When Co4Pd2Ni in R3m is calculated with EAM (force field), the elastic constant C44 is 55.92 GPa, the Poisson's ratio (Hill average) is 0.344, the longitudinal speed of sound in a polycrystal is 5.102 km/s, the transverse speed of sound in a polycrystal is 2.486 km/s and the elastic Debye temperature is 359.7 K. We ran GAM on In4Sn2GaBi in P-4m2 (remark: doubtful: it includes the strain energy of another functional's geometry) and found that its energy of formation is 0.01 eV/atom. When La2Pd3AgP4 in P-4m2 is calculated with LAK, the density of states within about 0.4 eV of the Fermi level is 0.323 states/eV per atom. When the Sb_In defect in wolframite InNbO4 (1 out of 4) is calculated with r2SCAN, the lattice constant a is 4.928 Å, the lattice constant b is 5.773 Å, the lattice constant c is 5.198 Å, the mean distance from the doped site to its 6 nearest neighbours is 2.240 Å and the change in volume per atom is 1.852 %. We ran LDA on the Hg_In defect (site 1 of 4) in In4GaAl2N7 in Cm (1 out of 8) (remark: doubtful: it includes the strain energy of another functional's geometry) and found that its substitution energy is 3.17 eV. We ran r2SCAN on CaAg2Se2 in P-3m1 and found that its calculated smallest direct gap is 1.025 eV. When Hf8Si in I4/mmm is calculated with r2SCAN, the volume is 20.9 Å³/atom. We ran LDA on Se substituting for Ge in zinc-blende SiGe in F-43m (1 in 27) (remark: doubtful: it includes the strain energy of another functional's geometry) and found that its substitution energy is 1.11 eV. When Sr4Ca3 in I4/mmm is calculated with PET-MAD-S 1.6 (machine-learned potential) (remark: doubtful: it relaxed to a cell whose proportions differ from the given one's by over 8%), the energy of formation is 0.02 eV/atom. When TlHgInBr5Cl in P1 is calculated with r2SCAN, the mean electron mass is 0.80 m_e. When the V_In^× defect in Ce2InGe2 in P4/mbm (calculated in a cell of 30 atoms) is calculated with PBEsol, the density of states within about 0.4 eV of the Fermi level is 3.436 states/eV per atom, the spin polarisation near the Fermi level is 51.37 %, the net spin moment of the cell is 8.274 μB and the largest spin moment on one atom is 0.609 μB. We ran LDA on ordered PbS0.75Se0.25 in Cmmm and found that its calculated widest gap near the Fermi level is 0.300 eV and its calculated gap between filled and empty levels is 0.300 eV. When the (101) surface of HfV2Ga4 in I4/mmm (8.0 Å thick film) is calculated with PBEsol, the work function is 4.64 eV. We ran LDA on the V_Zn^× defect (site 1 of 4) in CaSc2Zn9 in C2/m (36-atom supercell, elemental reference states) (remark: doubtful: it includes the strain energy of another functional's geometry) and found that its defect formation energy is 2.31 eV. We ran PBEsol on the (110) surface of NbVRu2 in P4/mmm (8.2 Å thick film) and found that its surface energy is 2.91 J/m2. When Y substituting for Nb in NbAu2 in P6/mmm (1 in 9) is calculated with r2SCAN, the lattice constant a is 4.683 Å, the lattice constant c is 2.769 Å, the mean distance from the doped site to its 14 nearest neighbours is 3.040 Å and the change in volume per atom is 1.877 %. We ran HISS on a sheet of CoTeMoO6 and found that its calculated widest gap near the Fermi level is 4.375 eV, its calculated gap between filled and empty levels is 4.375 eV and its largest spin moment on one atom is 2.728 μB. When the V_Ge^× defect in RuNiGe4 in Fmmm (calculated in a cell of 24 atoms) is calculated with PBEsol, the density of states within about 0.4 eV of the Fermi level is 0.438 states/eV per atom. When Sc4Ni6SnGe3 in Pm is calculated with PBEsol, the density of states within about 0.4 eV of the Fermi level is 0.644 states/eV per atom and the energy of mixing from Sc2Ni3Sn2 and Sc2Ni3Ge2 in the R3m structure is 9.093 meV/atom. We ran MS1 on the (11-20) surface of Pb2SnSTe2 in P3m1 (6.6 Å thick film) and found that its ionization energy is 4.63 eV. When the Hg_In defect (site 1 of 2) in RbAcIn2Br6 in R3 (1 out of 6) is calculated with r2SCAN, the substitution energy is 1.44 eV. We ran AM05 on the (100) surface of TaRh2Ni in I4/mmm (3.9 Å film) and found that its density of states within about 0.2 eV of the Fermi level is 0.880 states/eV per atom. We ran MACE-MPA-0 (machine-learned potential) on the (010) surface of Y4Co4Ga in C2/m (4.0 Å thick film) and found that its surface energy is 1.09 J/m2. We ran SCAN on the Mo_V defect in CsVCl6 in F-43m (1 out of 4) (remark: doubtful: it includes the strain energy of another functional's geometry) and found that its substitution energy is 0.94 eV.